First-principles data

Formula & Space group & System & Functional & Remark & Zero-phonon line for hole capture in charge state 0 [eV] & Lattice relaxation energy for hole capture by the 0 charge state [eV] & Average phonon energy for hole capture in charge state 0 [meV] & Huang–Rhys factor (lower bound) for hole capture in the 0 charge state & ΔE_b (classical, nonradiative hole capture, q = 0) [eV] & PL peak position for radiative hole capture by the 0 charge state [eV] \\
\hline
polar orthorhombic hafnium oxide & Pca21 & Nb substitutional on Hf (Nb(Hf)) & DD-RSH-CAM & this method missed its lab check on levels & 4.41 & 1.04 & 76 & 13.7 & 2.72 & 3.37 \\